- SF6 on α-cristobalite SiO2(101) with 4.9 Si-CH3/nm², associative (non-dissociative) adsorption at 0.61 nm⁻²: r²SCAN+rVV10 shortest nonbonded distance from adsorbate F to surface O 2.90 Å, largest change in S-F bond length on adsorption -0.003 Å